{"compound": "HfO2", "space_group": "Pca21", "system": "Sr on Hf's site next to Ta on Hf's site, in its lowest form at each charge", "method": "HSE06", "remark": "not checked against measurements", "transition level above valence band (-1/-2) [eV]": 4.98, "pressure coefficient of the transition level's height above the valence band (-1/-2) [meV/GPa]": 15, "pressure coefficient of the transition level's depth below the conduction band (-1/-2) [meV/GPa]": -6}
{"compound": "α-cristobalite SiO2(101) with 4.9 single silanols per nm²", "system": "band of the rock of CH3 bonded to Si (the highest in wavenumber of 3 such; 3 modes per cell) at the reacting site before the step O-SiMe3* + ZrCp(NMe2)3 → O-Zr(C5H5)(NMe2)2* + SiMe3(NMe2) (earlier: SiMe3(NMe2) binds at O-H and loses NMe2 as HNMe2), 1.6 nm² cell", "method": "PBEsol", "remark": "such values missed their lab check in r2SCAN+rVV10", "harmonic wavenumber (intensity-weighted mean) [cm-1]": 831}
{"compound": "clean Ag(111) surface after uptake of 13.9 Br atoms/nm²", "system": "A = 0.86 nm² per surface cell", "method": "r²SCAN+rVV10", "remark": "a rebuilt layer, which a real surface needn't reach; this method missed its lab check on level shifts", "work function [eV]": 5.71, "change in work function from the unmodified surface [eV]": 1.21}
{"compound": "InGaZnO₄ (amorphous)", "system": "reaction Zn-O + H2 → Zn-H + H-O of one molecule with one Zn-O bond, one representative site: d(Zn–O) = 2.05 Å, attacked Zn neighbors 5 O, leaving O neighbors 2 In + 2 Zn, ∠Zn–O–X = 94°, 101°, 118° from this bond", "method": "PBE0-D3(BJ) on r²SCAN+rVV10 geometries", "remark": "a learned potential made the glass; reducing the cations instead may be far more favourable", "calculated gap of the cell at Γ (at the transition state) [eV]": 3.25, "calculated gap of the cell at Γ (in the product) [eV]": 2.97}